GGA-PBEsol run on V4MnRu [P4/mmm], +3% shear strain between [100] and [001] finished: N(E) within ~0.2 eV of EF = 0.620 states/eV per atom, total energy per atom referenced to zero strain = 3.359 meV per atom, τ_shear = 2.925 GPa
TPSS run on trigonal NbGe2O6 [P-31m] (remark: doubtful: a missing or small moment may come from starting with too little spin, or none) finished: N(E) within ~0.2 eV of EF = 0.365 states/eV per atom
BLYP run on cubic LiZrCu4 [F-43m] finished: N(E) within ~0.2 eV of EF = 0.601 states/eV per atom
GGA-PBEsol run on orthorhombic MgCu3 [Pmmn] finished: N(E) within ~0.2 eV of EF = 0.285 states/eV per atom
GGA-PBEsol run on orthorhombic YPtAlGe [Cmcm] finished: N(E) within ~0.2 eV of EF = 0.500 states/eV per atom
TM run on W2TiO6 [P-6m2] finished: N(E) within ~0.2 eV of EF = 0.214 states/eV per atom
OFR2 run on monoclinic Y4SnTe4 [C2/m] finished: N(E) within ~0.2 eV of EF = 0.081 states/eV per atom
r²SCAN run on tetragonal InPd6Te [P4/mmm], uniaxially strained by +2% along [110], zero transverse strain finished: N(E) within ~0.2 eV of EF = 0.464 states/eV per atom, total energy per atom referenced to zero strain = 4.172 meV per atom, stress along the uniaxial loading direction (positive for tension) = 3.902 GPa
GGA-PBEsol run on orthorhombic Ru2CoAgAl6 [Amm2], at a pressure of 5 GPa finished: N(E) within ~0.2 eV of EF = 0.359 states/eV per atom
r²SCAN run on Pd2Pt4Ge3 [Amm2], +2% uniaxial strain along [010] finished: N(E) within ~0.2 eV of EF = 0.220 states/eV per atom, total energy per atom referenced to zero strain = 2.075 meV per atom, stress along the uniaxial loading direction (positive for tension) = 2.107 GPa
optB88-vdW run on MoPt3Si2 [P4/mmm] finished: N(E) within ~0.2 eV of EF = 0.679 states/eV per atom
r²SCAN run on tetragonal LaCo2B2 [I4/mmm] finished: N(E) within ~0.2 eV of EF = 0.413 states/eV per atom
GGA-PBEsol run on tetragonal MgPt8 [I4/mmm] finished: N(E) within ~0.2 eV of EF = 0.956 states/eV per atom
MGGAC run on ZrMoSnSe6 [P3m1] finished: N(E) within ~0.2 eV of EF = 0.241 states/eV per atom
DFT-LDA run on NbW2Al6 [C222], at 6 GPa finished: N(E) within ~0.2 eV of EF = 0.755 states/eV per atom
BLYP run on monoclinic Pt2AgNiSi4 [Pm], (001) in-plane biaxial strain of +3%, no out-of-plane cell relaxation finished: N(E) within ~0.2 eV of EF = 0.333 states/eV per atom
rev-vdW-DF2 run on monoclinic HfZrTiTe6 [Cm] finished: N(E) within ~0.2 eV of EF = 0.369 states/eV per atom
GGA-PBEsol run on HfFeBC [P4/nmm] (remark: not the ground state) finished: N(E) within ~0.2 eV of EF = 0.327 states/eV per atom, degree of spin polarisation around EF = -41.23 %, GH = 128.4 GPa, Hill Young's modulus EH = 329.1 GPa, c11 = 384.4 GPa, c12 = 244.2 GPa
WC run on Zr2GeC MAX phase [P63/mmc], (0001) plane strained biaxially by +1.5% finished: N(E) within ~0.2 eV of EF = 0.387 states/eV per atom
DFT-LDA run on trigonal BaPbAu2As2 [P-3m1] finished: N(E) within ~0.2 eV of EF = 0.171 states/eV per atom
HSE run on trigonal Mg2TaO3 [P-3m1] finished: N(E) within ~0.2 eV of EF = 0.097 states/eV per atom
r²SCAN run on orthorhombic TiAlCr2N4 [Pmm2], at a pressure of 4.5 GPa finished: N(E) within ~0.2 eV of EF = 0.156 states/eV per atom, degree of spin polarisation around EF = -61.97 %, maximum atom-resolved spin moment = 2.683 Bohr magnetons
r²SCAN run on rhombohedral GeSi8C [R3m], uniaxially strained by -4.5% along [11-20], zero transverse strain finished: N(E) within ~0.2 eV of EF = 0.072 states/eV per atom, total energy per atom referenced to zero strain = 22.72 meV per atom, stress along the uniaxial loading direction (positive for tension) = -8.997 GPa
vdW-DF-cx run on orthorhombic Ta3SnSi [Cmmm] (remark: doubtful) finished: N(E) within ~0.2 eV of EF = 0.571 states/eV per atom